When the reaction MoI3* → MoI2* + I* on Si-terminated Mo3Si(110) is calculated with rev-vdW-DF2 (remark: this method missed its lab check), the activation energy from the adsorbed reactant is 0.26 eV.

We ran scalar-relativistic LDA on a neutral Xe atom interacting with a neutral Lu atom in vacuum (lowest electronic state found, head-on collision, by centre-of-mass energy) (remark: not checked against measurements) and found that its closest-approach distance at 1 eV is 2.519 Å, its closest-approach distance at 3 eV is 2.246 Å, its closest-approach distance at 10 eV is 1.918 Å, its closest-approach distance at 30 eV is 1.607 Å, its closest-approach distance at 100 eV is 1.274 Å and its closest-approach distance at 300 eV is 0.997 Å.